Calculated properties

Calculations on an ordered monolayer of the sulfonic acid C4H10O3S (R-SO3H → RSO3* + H*, R = butyl, H* on a surface anion) on pristine (-111) facet of monoclinic-phase ZrO<sub>2</sub> (molecular coverage 2.25 nm⁻², 1 per periodic cell) with rev-vdW-DF2 (remark: this kind of calculation missed its lab check) yield a monolayer thickness (top atom of the uncoated surface to top atom of the molecules, excluding H) of 3.3 Å.
Calculations on an ordered monolayer of the phosphonic acid C6H2F5O3P (R-PO(OH)2 → RPO3H* + ½ H2, R = pentafluorophenyl) on pristine (110) facet of Mo (molecular coverage 3.58 nm⁻², 2 per periodic cell) with rev-vdW-DF2 (remark: this kind of calculation missed its lab check) yield a monolayer thickness (top atom of the uncoated surface to top atom of the molecules, excluding H) of 8.6 Å.
Calculations on an ordered monolayer of the carboxylic acid C5H10O2 (R-COOH → RCOO* + ½ H2, R = butyl) on clean tetragonal W<sub>2</sub>N(001) with the β-Mo<sub>2</sub>N structure (molecular coverage 5.46 nm⁻², 1 per periodic cell) with rev-vdW-DF2 (remark: this kind of calculation missed its lab check) yield a monolayer thickness (top atom of the uncoated surface to top atom of the molecules, excluding H) of 7.0 Å.
With rev-vdW-DF2, we obtain for an ordered monolayer of the phosphonic acid C6H7O3P (R-PO(OH)2 → RPO3H* + H*, R = phenyl, H* on a surface anion) on bare rutile SnO2(110) (3.11 molecules per nm², 2 per cell) (remark: this kind of calculation missed its lab check; sensitive to the slab's thickness; a proton has passed between the heads, so the equation gives their average form) a monolayer thickness (top atom of the uncoated surface to top atom of the molecules, excluding H) of 5.4 Å.
With rev-vdW-DF2, we obtain for an ordered monolayer of the thiol C6H6S (R-SH → RS* + ½ H2, R = phenyl) on clean β-Mo<sub>2</sub>N(001) (molecular coverage 3.69 nm⁻², 2 per periodic cell) (remark: this kind of calculation missed its lab check; r2SCAN+rVV10's magnetism here may be an artefact; a ring has leant over, and binds through its carbons) a monolayer thickness (top atom of the uncoated surface to top atom of the molecules, excluding H) of 4.4 Å.
Calculations on an ordered monolayer of the alkyne C10H18 (R-C≡CH → RCC* + ½ H2, R = octyl) on pristine (111) facet of Al (molecular coverage 3.63 nm⁻², 1 per periodic cell) with rev-vdW-DF2 (remark: this kind of calculation missed its lab check) yield a monolayer thickness (top atom of the uncoated surface to top atom of the molecules, excluding H) of 9.1 Å.
With rev-vdW-DF2, we obtain for an ordered monolayer of the carboxylic acid C12H24O3 (R-COOH → RCOO* + ½ H2, R = 11-hydroxyundecyl) on pristine (0001) facet of Co (molecular coverage 4.76 nm⁻², 1 per periodic cell) (remark: this kind of calculation missed its lab check) a monolayer thickness (top atom of the uncoated surface to top atom of the molecules, excluding H) of 15.1 Å.
With rev-vdW-DF2, we obtain for an ordered monolayer of the carboxylic acid C13H23F3O2 (R-COOH → RCOO* + ½ H2, R = 12,12,12-trifluorododecyl) on pristine (111) facet of Rh (molecular coverage 4.6 nm⁻², 2 per periodic cell) (remark: this kind of calculation missed its lab check) a monolayer thickness (top atom of the uncoated surface to top atom of the molecules, excluding H) of 17.0 Å.
With rev-vdW-DF2, we obtain for an ordered monolayer of the phosphonic acid C6H7O3P (R-PO(OH)2 → RPO3H* + H*, R = phenyl, H* on a surface anion) on clean (110) facet of RuO<sub>2</sub> (molecular coverage 2.55 nm⁻², 1 per periodic cell) (remark: this kind of calculation missed its lab check; r2SCAN+rVV10's magnetism here may be an artefact; without spin, though the layer may be magnetic) a monolayer thickness (top atom of the uncoated surface to top atom of the molecules, excluding H) of 5.3 Å.
With rev-vdW-DF2, we obtain for an ordered monolayer of the amine C18H39N (R-NH2 → RNH2*, R = octadecyl) on bare GeO<sub>2</sub>(110) in the rutile structure (molecular coverage 3.74 nm⁻², 2 per periodic cell) (remark: this kind of calculation missed its lab check; sensitive to the slab's thickness) a monolayer thickness (top atom of the uncoated surface to top atom of the molecules, excluding H) of 16.5 Å.
With rev-vdW-DF2, we obtain for an ordered monolayer of the carboxylic acid C11H5F17O2 (R-COOH → RCOO* + ½ H2, R = 1H,1H,2H,2H-perfluorodecyl) on pristine (111) facet of Ir (molecular coverage 2.62 nm⁻², 1 per periodic cell) (remark: this kind of calculation missed its lab check) a monolayer thickness (top atom of the uncoated surface to top atom of the molecules, excluding H) of 12.5 Å.
With rev-vdW-DF2, we obtain for an ordered monolayer of the carboxylic acid C12H22O2 (R-COOH → RCOO* + H*, R = undec-10-enyl, H* on a surface anion) on bare rutile TiO2(110) (5.23 molecules per nm², 2 per cell) (remark: this kind of calculation missed its lab check; sensitive to the slab's thickness; not every molecule is bonded to the surface; protons moved, so the layer isn't quite the equation's product) a monolayer thickness (top atom of the uncoated surface to top atom of the molecules, excluding H) of 14.5 Å.
With rev-vdW-DF2, we obtain for an ordered monolayer of the thiol C10H5F17S (R-SH → RS* + ½ H2, R = 1H,1H,2H,2H-perfluorodecyl) on clean (100) facet of ZrN (molecular coverage 2.73 nm⁻², 2 per periodic cell) (remark: this kind of calculation missed its lab check) a monolayer thickness (top atom of the uncoated surface to top atom of the molecules, excluding H) of 12.2 Å.
Calculations on an ordered monolayer of the phosphonic acid C12H11O3P (R-PO(OH)2 → RPO3H* + ½ H2, R = biphenyl-4-yl) on pristine (111) facet of Ni (molecular coverage 3.21 nm⁻², 1 per periodic cell) with rev-vdW-DF2 (remark: this kind of calculation missed its lab check) yield a monolayer thickness (top atom of the uncoated surface to top atom of the molecules, excluding H) of 9.2 Å.
With rev-vdW-DF2, we obtain for an ordered monolayer of the phosphonic acid C4H11O3P (R-PO(OH)2 → RPO3H* + H*, R = butyl, H* on a surface anion) on bare tetragonal SrTiO3(001), SrO-ended (4.95 molecules per nm², 3 per cell) (remark: this kind of calculation missed its lab check) a monolayer thickness (top atom of the uncoated surface to top atom of the molecules, excluding H) of 8.0 Å.
Calculations on an ordered monolayer of the phosphonic acid C10H6F17O3P (R-PO(OH)2 → RPO3H* + ½ H2, R = 1H,1H,2H,2H-perfluorodecyl) on pristine (0001) facet of Ti (molecular coverage 3.37 nm⁻², 1 per periodic cell) with rev-vdW-DF2 (remark: this kind of calculation missed its lab check; r2SCAN+rVV10's magnetism here may be an artefact; a packing with broken molecules is lower, so the layer may not last; without spin, though the layer may be magnetic) yield a monolayer thickness (top atom of the uncoated surface to top atom of the molecules, excluding H) of 14.3 Å.